DFT results

M-phase (P21/c) Hf0.5Zr0.5O2 (011) film with 8 layers of metal ions and vacuum on both sides, alternating Hf/Zr planes, under -1.5% in-plane biaxial strain, no adsorbates
functional: HSE06 on r²SCAN+rVV10 geometries
remark: this method missed its lab check; the k-mesh can miss a band edge
ionisation energy from the bulk band edge (face with the higher vacuum level): 8.06 eV
ionisation energy from the bulk band edge (face with the lower vacuum level): 7.92 eV